compound  space group  theory  result
SrZnPuO5  C2/c  r2SCAN+U  n(Zn 3d) per atom summed over filled states 9.9; centre of gravity of the occupied Zn 3d states with respect to the top of the valence band -4.97 eV; n(Pu 6d) per atom summed over filled states 1.6; centre of gravity of the occupied Pu 6d states with respect to the top of the valence band -3.57 eV; n(Pu 5f) per atom summed over filled states 4.7; centre of gravity of the occupied Pu 5f states with respect to the top of the valence band -1.90 eV
LaMgZn2Si2  P-3m1  r2SCAN  g(E_F) 0.30 per eV per atom
Sr5Al5Sn  P-6m2  r2SCAN  wavelength of the reflectance dip 400 nm; reflectivity at the dip 49 %
RbCuPdS5  P2_1/m  r2SCAN  E_above_hull 0.0 meV per atom; cohesion energy 3.48 eV atom⁻¹; ρ 3.88 g/cm3
Mg3CrRh4  P4/mmm  r2SCAN  compression modulus 141 GPa
InCrSe2  R3m  r2SCAN  unscreened free-carrier plasma energy ħω_p 1.76 eV; unscreened plasma energy (minimum over polarisation directions) 1.70 eV; lowest plasmon frequency 16.85 eV; onset of interband transitions 0.49 eV; solar absorptivity of the opaque material 59 %; light transmittance τ_v of a 10 nm layer 30 %
Ca2Ni4GaAs3  P-4m2  r2SCAN  hyperbolic bandwidth 0.00 eV; ⟨ε_2^inter⟩ (800–2500 nm) 26
TiPd2Cu  I4/mmm  r2SCAN  g(E_F) 0.46 per eV per atom